Calculated properties

* 50 cat.% Zr-doped tetragonal HfO2 (P42/nmc), dopants filling adjacent cation planes in turn normal to the polar-phase b axis, σ = 0, Hf16Zr16O64 supercell: r2SCAN+rVV10 mean Bader charge of Zr 2.70 e, mean Bader charge of Hf 2.74 e, mean Bader charge of O -1.36 e